Simulation summary

Task: estimate the r²SCAN result for Kᵢ in low quartz (silica) (net charge +1 e).
Answer: average net Bader charge of 2 silicon atoms at a distance of 3.2 Å from the defect centre 3.23 e and Bader charge of one O atom 3.4 Å from the defect center -1.61 e

Task: estimate the r2SCAN on r2SCAN+rVV10 geometries result for a surface Si atom (bonded to 3 Si, and to N of the adsorbate; 0.3 Å below the adsorbate-free surface's top heavy atom) beside intact adsorbed SiH3(NMe2) on bare Si(100), with buckled dimers (p(2×2)) (coverage 0.85 per nm²) (remark: at best metastable, as a reacted form is lower).
Answer: Bader charge on Si in the ground state 0.35 e and atoms-in-molecules (AIM) charge on Si with the core vacancy present and its charge counted -0.53 e

Q: What does r²SCAN give for C on N's site next to interstitial O in beta-Si3N4 (space group P63/m) (charge +1, on the N site with 3 Si at 1.73 Å, atom: Si with 1 O at 1.62 Å and 3 N at 1.67 to 1.70 Å, 1.6 Å from the defect)?
A: The ground-state Bader charge of Si is 3.10 e and the shift in the QTAIM atomic charge of Si from its value in the defect-free crystal is 0.02 e.

Task: estimate the r2SCAN on r2SCAN+rVV10 geometries result for a surface Si atom (bonded to 3 C, and to O of the adsorbate; level with the adsorbate-free surface's top heavy atom) beside reacted H2O2 (split into OH (with H from the slab, on Si) and H2O (with no bond to the surface)) on H/4H-SiC(0001) (1 ML, atop Si) (at a coverage of 1.02/nm²) (remark: other products may be lower).
Answer: Bader charge on Si in the ground state 2.90 e and atoms-in-molecules (AIM) charge on Si with the core vacancy present and its charge counted 2.15 e